DFT-r2SCAN predicts that Y2Pd3Al (space group P63/mmc) has a hyperbolic spectral bandwidth Δ(ħω) of 0.00 eV and an average interband contribution to Im(ε) in the 800–2500 nm range of 32. DFT-r2SCAN gives RhPd2Zn3Ga3 (space group P-62m) a hyperbolic spectral bandwidth Δ(ħω) of 0.00 eV and an average interband contribution to Im(ε) in the 800–2500 nm range of 36. DFT-r2SCAN gives epsilon-TiH2 (space group I4/mmm) a hyperbolic spectral bandwidth Δ(ħω) of 0.00 eV and an average interband contribution to Im(ε) in the 800–2500 nm range of 35. r2SCAN+rVV10 gives SrLa2InO (space group P4/mmm) a hyperbolic spectral bandwidth Δ(ħω) of 0.00 eV and an average interband contribution to Im(ε) in the 800–2500 nm range of 24. DFT-r2SCAN gives La2In8Sn (space group P4/mmm) a hyperbolic spectral bandwidth Δ(ħω) of 0.00 eV and an average interband contribution to Im(ε) in the 800–2500 nm range of 61. DFT-r2SCAN predicts that BaCaPd2Zn2 (space group P-3m1) has a hyperbolic spectral bandwidth Δ(ħω) of 0.00 eV and an average interband contribution to Im(ε) in the 800–2500 nm range of 27. DFT-r2SCAN predicts that La3NiGa (space group C2/m) has a hyperbolic spectral bandwidth Δ(ħω) of 0.00 eV and an average interband contribution to Im(ε) in the 800–2500 nm range of 46. DFT-r2SCAN predicts that BaRhPtGe2 (space group I-4m2) has a hyperbolic spectral bandwidth Δ(ħω) of 0.00 eV and an average interband contribution to Im(ε) in the 800–2500 nm range of 24. DFT-r2SCAN gives LaAu5Al2 (space group Immm) a hyperbolic spectral bandwidth Δ(ħω) of 0.00 eV and an average interband contribution to Im(ε) in the 800–2500 nm range of 49. DFT-r2SCAN predicts that Mg3Cu13 (space group P4mm) has a hyperbolic spectral bandwidth Δ(ħω) of 0.00 eV and an average interband contribution to Im(ε) in the 800–2500 nm range of 38. DFT-r2SCAN gives Ti4PdSi (space group P4/mcc) a hyperbolic spectral bandwidth Δ(ħω) of 0.00 eV and an average interband contribution to Im(ε) in the 800–2500 nm range of 45. DFT-r2SCAN predicts that CaPd2Al5 (space group Immm) has a hyperbolic spectral bandwidth Δ(ħω) of 0.00 eV and an average interband contribution to Im(ε) in the 800–2500 nm range of 36. DFT-r2SCAN predicts that CaPd2B (space group P6222) has a hyperbolic spectral bandwidth Δ(ħω) of 0.00 eV and an average interband contribution to Im(ε) in the 800–2500 nm range of 32. DFT-r2SCAN predicts that Mg2IrAg (space group P4/mmm) has a hyperbolic spectral bandwidth Δ(ħω) of 0.00 eV and an average interband contribution to Im(ε) in the 800–2500 nm range of 29. DFT-r2SCAN predicts that Ca2Ni3SnGe (space group Pmma) has a hyperbolic spectral bandwidth Δ(ħω) of 0.00 eV and an average interband contribution to Im(ε) in the 800–2500 nm range of 31. DFT-r2SCAN predicts that La2GaSn8 (space group P4/mmm) has a hyperbolic spectral bandwidth Δ(ħω) of 0.00 eV and an average interband contribution to Im(ε) in the 800–2500 nm range of 66.